Ga3N2P (Cm); DFT-r2SCAN; calculated largest energy gap near the Fermi level: 0.544 eV; calculated highest occupied to lowest unoccupied eigenvalue gap: 0.544 eV
MnRhTe (F-43m), (110) surface, 4.3 Å film; PET-OMat-S (machine-learned potential); surface energy γ: 0.8 J m-2